PBEsol gives HfO$_{2}$ in the tetragonal P42/nmc structure with Gd replacing 12.5% of the cations, charge-balanced by vacancies on 3.12% of the O sites (in-plane lattice fixed to the polar phase's (111) plane at 0% biaxial strain, most stable orientation of this phase, one Hf$_{28}$Gd$_{4}$O$_{62}$ special quasirandom structure) (remark: the same calculation in r2SCAN+rVV10 missed its lab check; the tetragonal cell is distorted, and is tetragonal only on average) a ΔE relative to the polar Pca2_1 film of -9.5 meV per formula unit.

PBEsol gives polar orthorhombic (Pca21) ZrO2 with Lu on 6.25% of the cation sites and compensating vacancies on 1.56% of the O sites (clamped to the polar phase's (001) plane at -2% biaxial strain, in its own lowest orientation, one quasi-random Zr30Lu2O63 cell) (remark: not checked against measurements) a ΔE relative to the polar Pca2_1 film of -23.7 meV per formula unit.

LDA gives antipolar orthorhombic Pbca Hf$_{0.5}$Zr$_{0.5}$O$_{2}$ with 1.56% uncompensated O vacancies on the O sites (in-plane lattice fixed to the polar phase's (001) plane at +2% biaxial strain, most stable orientation of this phase, one Hf$_{16}$Zr$_{16}$O$_{63}$ special quasirandom structure) (remark: not checked against measurements) a ΔE relative to the polar Pca2_1 film of -23.8 meV per formula unit.

LDA gives P42/nmc-phase HfO$_{2}$ with 3.12% O-site vacancies left uncompensated (epitaxially matched to polar-phase (111) at 0% in-plane biaxial strain, oriented to minimize its own energy, Hf$_{32}$O$_{62}$ cell) (remark: the same calculation in r2SCAN+rVV10 missed its lab check) a ΔE relative to the polar Pca2_1 film of 62.8 meV per formula unit.